Simulation summary

With r2SCAN, we obtain for TaLi3Te4 [No. 217] a mass density of 5.82 g cm⁻³, a decomposition energy ΔE_d (compound minus competing phases) of 73 meV per atom and a cohesive energy of the solid of 3.49 eV per atom.
Calculations on VNa2Si2O7 [No. 15] with r2SCAN+U yield a mass density of 3.33 g cm⁻³ and a decomposition energy ΔE_d (compound minus competing phases) of 40 meV per atom.
Calculations on Al3Hf4NaC5Sb2 [No. 194] with r2SCAN yield a mass density of 8.29 g cm⁻³, a cohesive energy of the solid of 6.00 eV per atom and an electronic density of states at the Fermi level N(E_F) of 0.301 per eV per atom.
Calculations on La3B3N [No. 2] with PBEsol yield a mass density of 5.96 g cm⁻³, a decomposition energy ΔE_d (compound minus competing phases) of 77 meV per atom and an electronic density of states at the Fermi level N(E_F) of 0.52 per eV per atom.